First-principles data

[LAK on r2SCAN geometries] non-crystalline In–Ga–Zn oxide with [In]:[Ga]:[Zn] = 10:1:1, In atom (bonded to 6 O at 2.10 to 2.36 Å), defect-free, quenched sample 6 (remark: such values missed their lab check, which had only other elements; a learned potential made the glass): C_Q(¹¹⁵In) = 168 MHz
[LAK on r2SCAN geometries] indium zinc oxide (amorphous, 2 In per 1 Zn), In atom (bonded to 6 O at 2.12 to 2.40 Å), defect-free, quenched sample 4 (remark: such values missed their lab check, which had only other elements; a learned potential made the glass): C_Q(¹¹⁵In) = -224 MHz
[DFT-r2SCAN] indium gallium oxide (amorphous, 3 In per 1 Ga), In atom (bonded to 5 O; to 6 O without the defect; 3.23 Å from the defect) at interstitial H (charge +1; as a hydroxyl; nearest metals In at 2.6 Å, In at 2.6 Å, In at 2.6 Å, In at 2.8 Å and In at 3.2 Å) (remark: such values missed their lab check, which had only other elements; a learned potential made the glass; includes a lasting rearrangement of the glass): C_Q(¹¹⁵In) = -356 MHz, asymmetry η_Q of the quadrupole coupling tensor = 0.41
[DFT-r2SCAN] non-crystalline In–Ga–Zn oxide with [In]:[Ga]:[Zn] = 4:1:1, In atom (bonded to 6 O; 2.99 Å from the defect) at interstitial H (charge -1; as H on metal; nearest metals Zn at 1.6 Å, In at 2.4 Å, Ga at 2.9 Å, In at 3.0 Å and In at 3.0 Å) (remark: such values missed their lab check, which had only other elements; a learned potential made the glass; usually not the lowest form at this charge): C_Q(¹¹⁵In) = -67 MHz, asymmetry η_Q of the quadrupole coupling tensor = 0.60
[LAK on r2SCAN geometries] indium zinc oxide (amorphous, 5 In per 1 Zn), In atom (bonded to 5 O at 2.09 to 2.20 Å), defect-free, quenched sample 3 (remark: such values missed their lab check, which had only other elements; a learned potential made the glass): C_Q(¹¹⁵In) = 195 MHz
[HSE06 on r2SCAN geometries] indium zinc oxide (amorphous, 1 In per 2 Zn), In atom (with a share of the trapped electrons; neighbours O at 2.16, 2.17, 2.22 and 2.34 Å; nearest metal Zn at 2.80 Å; 1.85 Å from the defect) at an O vacancy holding one H (charge -1; as H on metal; the missing O was bonded to 2 In and 2 Zn; nearest metals In at 1.9 Å, Zn at 2.1 Å, Zn at 2.1 Å, In at 2.2 Å and Zn at 3.5 Å) (remark: such values missed their lab check, which had only other elements; a learned potential made the glass; it may ionize in a larger cell; metals trap two of the electrons, and in HSE06 such forms are almost never as stable as charge +1): C_Q(¹¹⁵In) = 193 MHz, asymmetry η_Q of the quadrupole coupling tensor = 0.64
[HSE06 on r2SCAN geometries] amorphous In-Ga oxide (In:Ga = 1:1), In atom (bonded to 5 O; 3.71 Å from the defect) at an O vacancy holding one H (charge +1; as H on metal; the missing O was bonded to 3 Ga; nearest metals Ga at 1.7 Å, Ga at 2.0 Å, Ga at 2.3 Å, Ga at 3.3 Å and In at 3.5 Å) (remark: such values missed their lab check, which had only other elements; a learned potential made the glass): C_Q(¹¹⁵In) = -237 MHz
[LAK on r2SCAN geometries] indium gallium oxide (amorphous, 2 In per 1 Ga), In atom (bonded to 6 O; 3.70 Å from the defect) at an O vacancy with one H 4.4 Å away (charge +1; as H on metal; the missing O was bonded to 1 In and 2 Ga; the metals nearest to the vacant site are Ga at 2.1 Å, Ga at 2.5 Å, In at 2.7 Å, In at 3.1 Å and Ga at 3.2 Å) (remark: such values missed their lab check, which had only other elements; a learned potential made the glass): C_Q(¹¹⁵In) = -124 MHz
[LAK on r2SCAN geometries] amorphous In-Zn oxide (In:Zn = 1:5), In atom (bonded to 5 O; to 6 O without the defect; 2.29 Å from the defect) at an O vacancy (charge 0; the missing O was bonded to 2 In and 2 Zn; nearest metals Zn at 1.7 Å, In at 1.9 Å, In at 2.3 Å, Zn at 2.3 Å and Zn at 2.9 Å) (remark: such values missed their lab check, which had only other elements; a learned potential made the glass; it may ionize in a larger cell): C_Q(¹¹⁵In) = 143 MHz
[LAK on r2SCAN geometries] indium gallium oxide (amorphous, 1 In per 2 Ga), In atom (with a share of the trapped electrons; neighbours O at 2.19, 2.20, 2.23, 2.27 and 2.29 Å; nearest metal In at 2.83 Å; 2.08 Å from the defect) at an O vacancy holding one H (charge -1; as H on metal; the missing O was bonded to 2 In and 2 Ga; nearest metals In at 1.8 Å, Ga at 2.0 Å, In at 2.1 Å, Ga at 2.5 Å and Ga at 3.7 Å) (remark: such values missed their lab check, which had only other elements; a learned potential made the glass; metals trap two of the electrons, and in HSE06 such forms are almost never as stable as charge +1): C_Q(¹¹⁵In) = -203 MHz, asymmetry η_Q of the quadrupole coupling tensor = 0.72
[DFT-r2SCAN] amorphous In-Ga-Zn oxide (In:Ga:Zn = 3:2:1), In atom (bonded to 5 O; 2.83 Å from the defect) at interstitial H (charge +1; as a hydroxyl; nearest metals Ga at 2.5 Å, In at 2.6 Å, In at 2.8 Å, In at 3.1 Å and In at 3.3 Å) (remark: such values missed their lab check, which had only other elements; a learned potential made the glass): C_Q(¹¹⁵In) = 112 MHz, asymmetry η_Q of the quadrupole coupling tensor = 0.79
[LAK on r2SCAN geometries] amorphous InGaZnO4 of low density (5.53 g/cm³), In atom (neighbours O at 2.07, 2.09, 2.14 and 2.27 Å; H at 1.98 Å; nearest metal Zn at 3.17 Å; 1.98 Å from the defect) at an O vacancy with one H 2.6 Å away (charge -1; as H on metal; the missing O was bonded to 2 In and 1 Zn; the metals nearest to the vacant site are In at 1.5 Å, In at 1.9 Å, Zn at 3.3 Å, Zn at 3.4 Å and Zn at 3.5 Å) (remark: such values missed their lab check, which had only other elements; a learned potential made the glass; the structure isn't a minimum in HSE06; metals trap two of the electrons, and in HSE06 such forms are almost never as stable as charge +1): C_Q(¹¹⁵In) = -245 MHz, asymmetry η_Q of the quadrupole coupling tensor = 0.41
[DFT-r2SCAN] non-crystalline In–Ga–Zn oxide with [In]:[Ga]:[Zn] = 2:1:3, In atom (bonded to 6 O; 3.81 Å from the defect) at interstitial H (charge -1; as H on metal; nearest metals In at 1.8 Å, Zn at 2.4 Å, Zn at 2.5 Å, In at 2.8 Å and Zn at 3.0 Å) (remark: such values missed their lab check, which had only other elements; a learned potential made the glass; usually not the lowest form at this charge): C_Q(¹¹⁵In) = -156 MHz, asymmetry η_Q of the quadrupole coupling tensor = 0.39
[HSE06 on r2SCAN geometries] non-crystalline In–Ga–Zn oxide with [In]:[Ga]:[Zn] = 3:1:1, In atom (bonded to 6 O; 3.46 Å from the defect) at interstitial H (charge -1; as a hydroxyl; nearest metals Zn at 2.4 Å, Zn at 2.7 Å, In at 2.7 Å, In at 2.9 Å and In at 2.9 Å) (remark: such values missed their lab check, which had only other elements; a learned potential made the glass; metals trap two of the electrons, and in HSE06 such forms are almost never as stable as charge +1; includes a lasting rearrangement of the glass): C_Q(¹¹⁵In) = 192 MHz
[LAK on r2SCAN geometries] non-crystalline In–Ga–Zn oxide with [In]:[Ga]:[Zn] = 2:3:1, In atom (bonded to 5 O and 1 H; to 6 O without the defect; 2.44 Å from the defect) at interstitial H (charge -1; as H on metal; nearest metals Zn at 1.7 Å, Zn at 2.0 Å, In at 2.4 Å, In at 2.8 Å and Ga at 3.6 Å) (remark: such values missed their lab check, which had only other elements; a learned potential made the glass; usually not the lowest form at this charge; includes a lasting rearrangement of the glass): C_Q(¹¹⁵In) = 191 MHz
[DFT-r2SCAN] amorphous In2O3, In atom (bonded to 6 O; 3.50 Å from the defect) at interstitial H (charge -1; as H on metal; nearest metals In at 1.9 Å, In at 2.8 Å, In at 2.8 Å, In at 3.1 Å and In at 3.5 Å) (remark: such values missed their lab check, which had only other elements; a learned potential made the glass; usually not the lowest form at this charge): C_Q(¹¹⁵In) = 129 MHz, asymmetry η_Q of the quadrupole coupling tensor = 0.71